formula  system  method  d_min(Sn-W) at the Sn solute [Å]  Bader charge on the Sn solute atom [e]  atomic volume of the Sn solute (Voronoi) [Å^3]
Sn at the Σ3 (112)[1-10] symmetric tilt grain boundary in bcc W  most stable site, one solute atom per 0.74 nm²  r²SCAN  2.75  -0.08  17.0